formula & space group & case & functional & remark & result \\
\hline
bare Ir(111) surface & - & band of the umbrella of CH3 bonded to Ir (one mode per cell) at the reacting site after the step Pt(MeCp)Me3 → Pt(MeCp)Me2* + Me*, A$_{cell}$ = 1.0 nm² & r²SCAN+rVV10 & not checked against measurements; other bonds also changed, which the equation doesn't show; the product may have lower forms & I$_{IR}$ per cell (E ⊥ surface) 0.3 km/mol \\
zinc-blende ZnSe & #216 & manganese interstitial & hybrid DFT (HSE06) & - & nearest-neighbour Mn–Se distance, charge state +1 2.43 Å \\
gas-phase dissociation Pt(CO)$_2$(py) → Pt(CO)$_2$ + pyridine & - & py: pyridine & r²SCAN-D4//ωB97X-D3(BJ) & not checked against measurements & bond cleavage energy at 0 K 0.78 eV \\
rutile GeO$_2$ & - & interstitial vanadium diffusion, path: the lowest for long-range travel along one line, charge +3 & DFT (r2SCAN) & the supercell may bias an open shell's anisotropy; not checked against measurements & rate of change of the diffusion barrier with equibiaxial tensile strain in the (001) plane -45 meV/%; change in migration barrier per unit tensile strain, uniaxial stress along [100] -12 meV/% \\
RuSi & Pm-3m & Ti on Si's site & DFT (r2SCAN) & not checked against measurements & heat of solution of titanium (references: bulk Ti and bulk Si) -1.10 eV \\
decomposition of adsorbed SiH$_2$I$_2$ to adsorbed SiHI$_2$ and adsorbed H on silicon-terminated Mo$_3$Si(110) with 8.9 preadsorbed silicon atoms per square nanometer & - & lateral cell area: 1.35 nm² & rev-vdW-DF2 & this method missed its lab check on clean surfaces' barriers; DFT didn't follow the whole path & activation barrier relative to the adsorbed reactant 0.18 eV; E$_{TS}$ relative to the gas-phase reactant -0.47 eV \\
SrF2 & Fm-3m & fluorite-type structure, in tension along [110], other stresses relaxed & DFT-PBEsol & the same calculation in r2SCAN missed its lab check; in r2SCAN an instability sets in before the peak & ideal strength in tension (first peak of the true stress vs. strain curve) 10.8 GPa \\
SiH$_3$SiHSiH$_3$ adsorbed on the Ni/Si-terminated (111) surface of NiSi at an acetylacetonate precoverage of 1.9 nm⁻² & - & 1.54 nm² cell, acac: acetylacetonate & RPBE//rev-vdW-DF2 & the same calculation in rev-vdW-DF2 missed its lab check on clean surfaces & formation energy referenced to gas-phase SiH$_4$ and H$_2$ 0.40 eV \\
diamond cubic Si & #227 & vacancy-lithium pair (Vac$_{Si}$–Li$_{i}$), charge +1, spin 1, about C3v symmetry, nucleus: Si with 4 Si at 2.35 to 2.36 Å, 5.78 Å from the atom with the most spin, mean of 6 alike & r²SCAN on HSE06 geometries & - & Voronoi atomic spin population ρ 0.016 electrons \\
the reaction Ru(MeCp)2* → Ru(MeCp)* + (MeCp)* on Ru(0001) precovered with 7.5 O per nm² & - & 1.59 nm² cell & RPBE//rev-vdW-DF2 & DFT didn't follow the whole path & E$_{TS}$ relative to the gas-phase reactant 2.55 eV \\
rhombohedral Bi$_2$Se$_3$ & #166 & germanium-for-bismuth substitution & hybrid DFT (HSE06) & - & nearest-neighbour Ge–Se distance, charge state +1 2.39 Å; off-center displacement of Ge (charge state +1) 0.70 Å; nearest-neighbour Ge–Se distance, charge state -1 2.67 Å; off-center displacement of Ge (charge state -1) 0.01 Å \\
c-[CCCCHCHCH]* → CCHCHCHCC* on Rh(100) & - & - & harmonic transition-state theory on RPBE//rev-vdW-DF2 & - & log₁₀ of the forward rate constant k$_f$ (s⁻¹) at 200 °C 6.7; log₁₀ of the forward rate constant k$_f$ (s⁻¹) at 300 °C 7.9; log₁₀ of the forward rate constant k$_f$ (s⁻¹) at 400 °C 8.7; common logarithm of the rate constant of the back reaction in s⁻¹ at 300 °C -4.9 \\